Ca2Se3Y (P-3m1, no. 164) / r²SCAN / volume: 25 Å³/atom
Hg2Na5Rb (Immm, no. 71) / r²SCAN / volume: 36 Å³/atom